Computed values

Task: estimate the vdW-DF-C09 result for the (010) face of orthorhombic LaCuO₃ (Pbcm) (thickness t = 12.6 Å) (remark: doubtful: it includes the strain energy of another functional's geometry).
Answer: E_surf 1.3 J/m^2

Task: estimate the r2SCAN+D3(BJ) result for the (101̄0) face of rhombohedral YSc₂Pd₄In (R3̄m) (thickness t = 6.7 Å).
Answer: E_surf 1.7 J/m^2

Task: estimate the MACE-MPA-0 (machine-learned potential) result for the (001) surface of MnPt6Ni5 (P2/m) (6.5 Å film).
Answer: E_surf 1.6 J/m^2

Task: estimate the LDA result for the (11-20) surface of ScZn2 (P6/mmm) (8.6 Å film) (remark: doubtful: it includes the strain energy of another functional's geometry).
Answer: E_surf 1.8 J/m^2

Task: estimate the r²SCAN result for the (110) face of cubic HfNiGe (F4̄3m) (thickness t = 12.3 Å).
Answer: E_surf 2.4 J/m^2

Task: estimate the HISS result for the (100) face of tetragonal potassium tetrahydridoborate (thickness t = 7.0 Å) (remark: doubtful: it includes the strain energy of another functional's geometry).
Answer: E_surf 0.2 J/m^2

Task: estimate the vdW-DF3-opt2 result for the (101) face of tetragonal PdAuIn₄ (P4/mmm) (thickness t = 14.9 Å) (remark: doubtful: it includes the strain energy of another functional's geometry).
Answer: E_surf 0.8 J/m^2

Q: What does EAM (force field) give for the (100) surface of Ti2Cu3Al (Cmmm) (4.1 Å film)?
A: The E_surf is 1.4 J/m^2.

Q: What does r²SCAN give for the (001) face of cubic SrPtIn (P2₁3) (thickness t = 3.5 Å)?
A: The E_surf is 0.8 J/m^2.

Task: estimate the r2SCAN+SOC result for the (110) face of tetragonal Hf₂VC₃ (I4/mmm) (thickness t = 4.5 Å) (remark: doubtful: it includes the strain energy of another functional's geometry).
Answer: E_surf 1.6 J/m^2

Q: What does MACE-MPA-0 (machine-learned potential) give for the (001) surface of MnP-type FeAs (Pnma) (5.9 Å film) (remark: not the ground state)?
A: The E_surf is 1.4 J/m^2.

Q: What does HSE06 give for the (11-20) surface of Sr2CuSi (R3m) (8.3 Å film) (remark: doubtful: it includes the strain energy of another functional's geometry)?
A: The E_surf is 0.7 J/m^2.

Task: estimate the LDA result for the (100) face of monoclinic Rb₅Cl₄I (C2/m) (thickness t = 20.5 Å) (remark: doubtful: it includes the strain energy of another functional's geometry).
Answer: E_surf 0.3 J/m^2

Task: estimate the HSEsol result for the (001) face of tetragonal Pb₄SnTe₅ (I4/mmm) (thickness t = 16.0 Å) (remark: doubtful: it includes the strain energy of another functional's geometry).
Answer: E_surf 0.2 J/m^2

Q: What does PET-OMat-S (machine-learned potential) give for the (100) surface of YFeCrSi2 (I-4m2) (7.7 Å film)?
A: The E_surf is 1.9 J/m^2.

Q: What does PBEsol give for the (100) face of tetragonal BaCoNiP₂ (I4̄m2) (thickness t = 3.8 Å)?
A: The E_surf is 1.1 J/m^2.

Task: estimate the HSE06 result for the (10-11) surface of BaCa2Mg2Sn2 (R-3m) (4.3 Å film) (remark: doubtful: it includes the strain energy of another functional's geometry).
Answer: E_surf 0.8 J/m^2

Q: What does PBEsol give for the (101) surface of SrRuPF (P4/nmm) (14.5 Å film)?
A: The E_surf is 1.2 J/m^2.

Q: What does r2SCAN+SOC give for the (101) surface of Sc2NbSi2 (P4/mbm) (13.0 Å film) (remark: doubtful: it includes the strain energy of another functional's geometry)?
A: The E_surf is 2.0 J/m^2.

Q: What does WC give for the (110) face of tetragonal Pt₃AuZn₄ (P4/mmm) (thickness t = 6.0 Å) (remark: doubtful: it includes the strain energy of another functional's geometry)?
A: The E_surf is 2.0 J/m^2.

Q: What does PBEsol+D3(BJ) give for the (11-20) surface of NaLiBe2P2 (P-3m1) (5.5 Å film) (remark: doubtful: it includes the strain energy of another functional's geometry)?
A: The E_surf is 1.4 J/m^2.

Q: What does vdW-DF-C09 give for the (110) face of cubic caesium hexafluoroplatinate(IV) (Fm3̄m) (thickness t = 12.7 Å) (remark: doubtful: it includes the strain energy of another functional's geometry)?
A: The E_surf is 0.3 J/m^2.

Q: What does r2SCAN+SOC give for the (101̄1) face of rhombohedral Pd₂AuSn₄ (R3̄m) (thickness t = 7.5 Å) (remark: doubtful: it includes the strain energy of another functional's geometry)?
A: The E_surf is 0.7 J/m^2.

Task: estimate the LDA result for the (100) face of tetragonal LaBi₃ (I4/mmm) (thickness t = 11.8 Å) (remark: doubtful: it includes the strain energy of another functional's geometry).
Answer: E_surf 0.8 J/m^2